GGA-PBE run on PbSnSTe [R3m], (11-20) facet, 8.8 Å film finished: computed minimum vertical band gap = 1.076 eV